Simulation summary

With PBEsol, we obtain for OsRuTe4 (space group No. 10) an energy of formation of -0.22 eV/atom.